DFT results

[r2SCAN+U+rVV10] Fr₂KCrCl₆ in Fm3̄m: absolute value of the spin moment μS at the Cr site (SOC included) = 2.73 Bohr magnetons
[r²SCAN] YZrNi₄ in F4̄3m: average Y Bader charge = 1.49 e, average Zr Bader charge = 1.39 e, average Ni Bader charge = -0.72 e